Simulation summary

## otherwise clean (110)-oriented GaP surface, reaction CH3* → CH3(g) (desorption of a radical) at a surface Ga atom, adjacent to a bare phosphorus site, in-plane cell area 1.25 nm²
rev-vdW-DF2//r2SCAN+rVV10 results
remark: not checked against measurements
E_des: 1.34 eV

## otherwise bare InP(111)A-(2 × 2) surface, reaction H* → H(g) (desorption of a radical) at a surface In atom, adjacent to a bare phosphorus site, in-plane cell area 1.80 nm²
RPBE//r2SCAN+rVV10 results
remark: not checked against measurements
E_des: 1.37 eV

## (111) surface of diamond covered with hydrogen except at the reaction site, reaction SiH3* → SiH3(g) (desorption of a radical) at a surface C atom, H* on an C next to the site, 0.88 nm² cell
ωB97M-V//r2SCAN+rVV10 results
remark: not checked against measurements
E_des: 3.53 eV